DFT results

## gaseous Ru(allyl)I(CO)3⁺, doublet, cation of: (allyl)tricarbonyliodoruthenium
ωB97X-D3(BJ) results
Hirshfeld spin population on the allyl ligand: 0.08
Hirshfeld N_α − N_β for the I atom: 0.59
minimum Hirshfeld spin population on a single CO ligand: -0.01
maximum Hirshfeld spin on an individual carbonyl ligand: 0.03